According to RPBE on r2SCAN geometries, one impact of a neutral 25 eV Ar atom on H-terminated Si(110) (one H per surface Si atom) (incident along the normal, aimed at a point 0.1 Å from the highest Si atom, on a line that passes 0.91 Å from H 1.2 Å above the top and 0.10 Å from Si at the top, slab at 0 K) (remark: not checked against measurements; one trajectory, not a mean) has an energy of the relaxed post-impact slab and all outgoing species at rest, relative to the initial slab plus the isolated projectile of 4.13 eV.